crystal; space group; method; result
Fr2GaCl5; I4mm, No. 107; r²SCAN+rVV10 shifted to the HSE06 gap; "refractive index at 589 nm (across c) 1.70; refractive index at 589 nm (along c) 1.67"
Ag2Zn2Cl7; C2/m, No. 12; r²SCAN+rVV10 shifted to the HSE06 gap; "refractive index at 589 nm (along b) 1.32; refractive index at 589 nm (at 54° from c) 1.61; refractive index at 589 nm (at 36° from a) 1.72"
RbNaPbCl6; P312, No. 149; r²SCAN+rVV10 shifted to the HSE06 gap; "refractive index at 589 nm (across c) 1.79; refractive index at 589 nm (along c) 1.78"
ScIn4Cl7; C2/m, No. 12; r²SCAN+rVV10 shifted to the HSE06 gap; "refractive index at 589 nm (at 34° from c) 2.21; refractive index at 589 nm (along b) 2.22; refractive index at 589 nm (at 49° from a) 2.42"
AgCuF5; P-1; r²SCAN shifted to the HSE06 gap; "refractive index at 589 nm (nearly perpendicular to the bc plane) 2.14; refractive index at 589 nm (at 46° from c) 2.73; refractive index at 589 nm (at 42° from b) 5.10"
Ac2AuIrO8; P-1, No. 2; r²SCAN shifted to the HSE06 gap; "refractive index at 589 nm (at 27° from a) 2.24; refractive index at 589 nm (at 29° from c) 2.92; refractive index at 589 nm (at 25° from b) 3.73"
Na3MnRh3S8; R-3m, No. 166; r²SCAN shifted to the HSE06 gap; "refractive index at 589 nm (across c) 4.11; refractive index at 589 nm (along c) 2.83"
MgMn(CO3)2; R-3, No. 148; r²SCAN+U shifted to the HSE06 gap; "refractive index at 589 nm (across c) 1.78; refractive index at 589 nm (along c) 1.57"
NaLiPo; P4/nmm, No. 129; r²SCAN+rVV10 shifted to the HSE06 gap; "refractive index at 589 nm (across c) 2.77; refractive index at 589 nm (along c) 2.71"
BiCd3GaO6; R3m; r²SCAN shifted to the HSE06 gap; "refractive index at 589 nm (across c) 2.32; refractive index at 589 nm (along c) 2.26"
La3WO6(BO3); P63; r²SCAN shifted to the HSE06 gap; "refractive index at 589 nm (across c) 2.05; refractive index at 589 nm (along c) 2.09"
CsPbLaO3; P21/m; r²SCAN+rVV10 shifted to the HSE06 gap; "refractive index at 589 nm (at 12° from a) 2.08; refractive index at 589 nm (at 12° from c) 2.18; refractive index at 589 nm (along b) 2.20"
C8H20Cl3NPd; Immm, No. 71; r²SCAN+rVV10 shifted to the HSE06 gap; "refractive index at 589 nm (along a) 1.72; refractive index at 589 nm (along b) 1.75; refractive index at 589 nm (along c) 1.57"
TiNF (titanium nitride fluoride); Pmmn, No. 59; r²SCAN+rVV10 shifted to the HSE06 gap; "refractive index at 589 nm (along a) 2.59; refractive index at 589 nm (along b) 3.59; refractive index at 589 nm (along c) 2.23"
C13H10O4S2; P2_1/m, No. 11; r²SCAN+rVV10 shifted to the HSE06 gap; "refractive index at 589 nm (along b) 1.60; refractive index at 589 nm (at 5° from a) 1.99; refractive index at 589 nm (nearly perpendicular to the ab plane) 2.32"
Ag2Bi2NpS6; C2/m, No. 12; r²SCAN+rVV10 shifted to the HSE06 gap; "refractive index at 589 nm (at 38° from c) 3.29; refractive index at 589 nm (along b) 3.61; refractive index at 589 nm (at 18° from a) 4.05"
Rb4CuGe2O7; P-1, No. 2; r²SCAN shifted to the HSE06 gap; "refractive index at 589 nm (at 31° from b) 1.59; refractive index at 589 nm (at 23° from a) 1.60; refractive index at 589 nm (at 43° from c) 1.67"
3R-tantalum disulfide; -; r²SCAN+rVV10 shifted to the HSE06 gap; "refractive index at 589 nm (across c) 2.79; refractive index at 589 nm (along c) 2.45"
Y5As2O10Cl; C2/m, No. 12; r²SCAN shifted to the HSE06 gap; "refractive index at 589 nm (at 4° from c) 1.98; refractive index at 589 nm (along b) 2.05; refractive index at 589 nm (nearly perpendicular to the bc plane) 2.06"
Li4PdIrO6; C2, No. 5; r²SCAN shifted to the HSE06 gap; "refractive index at 589 nm (at 29° from a) 2.05; refractive index at 589 nm (nearly perpendicular to the ab plane) 2.26; refractive index at 589 nm (at 29° from b) 2.84"
EuTiO3Br; C2/m; r²SCAN shifted to the HSE06 gap; "refractive index at 589 nm (at 30° from c) 2.17; refractive index at 589 nm (along b) 2.29; refractive index at 589 nm (at 14° from a) 2.32"
LiNb3O8; Cm; r²SCAN shifted to the HSE06 gap; "refractive index at 589 nm (at 4° from a) 2.06; refractive index at 589 nm (along b) 2.14; refractive index at 589 nm (nearly perpendicular to the ab plane) 2.27"
BaAg2SnTeS3; P1, No. 1; r²SCAN+rVV10 shifted to the HSE06 gap; "refractive index at 589 nm (at 34° from a) 2.70; refractive index at 589 nm (at 26° from b) 2.93; refractive index at 589 nm (at 43° from c) 3.07"
Ag3ZnF6; P21/c; r²SCAN shifted to the HSE06 gap; "refractive index at 589 nm (along b) 1.89; refractive index at 589 nm (at 12° from c) 1.40; refractive index at 589 nm (at 18° from a) 1.90"
Cu3PSe4 (copper selenophosphate); I-42m, No. 121; r²SCAN shifted to the HSE06 gap; "refractive index at 589 nm (across c) 3.06; refractive index at 589 nm (along c) 3.47"
Ba2CuZnCr2F14; C2/c; r²SCAN+U shifted to the HSE06 gap; "refractive index at 589 nm (at 11° from a) 1.55; refractive index at 589 nm (along b) 1.56; refractive index at 589 nm (at 12° from c) 1.56"
SrCa2PbS4; Imma; r²SCAN shifted to the HSE06 gap + spin-orbit coupling; "refractive index at 589 nm (along a) 2.60; refractive index at 589 nm (along b) 2.61; refractive index at 589 nm (along c) 2.59"
AgPdIO6; P-31c; r²SCAN shifted to the HSE06 gap; "refractive index at 589 nm (across c) 4.12; refractive index at 589 nm (along c) 3.87"
Ag2GeTe3; Cc, No. 9; r²SCAN+rVV10 shifted to the HSE06 gap; "refractive index at 589 nm (at 33° from a) 2.85; refractive index at 589 nm (at 16° from c) 3.12; refractive index at 589 nm (along b) 3.16"
Na2LaPuS4; P2/m; r²SCAN shifted to the HSE06 gap; "refractive index at 589 nm (nearly perpendicular to the bc plane) 2.14; refractive index at 589 nm (at 3° from c) 2.35; refractive index at 589 nm (along b) 2.40"
Ba2MgH6; P-3m1, No. 164; r²SCAN shifted to the HSE06 gap; "refractive index at 589 nm (across c) 2.12; refractive index at 589 nm (along c) 2.16"
Tl2PbP2O7; R32; r²SCAN shifted to the HSE06 gap + spin-orbit coupling; "refractive index at 589 nm (across c) 2.05; refractive index at 589 nm (along c) 1.95"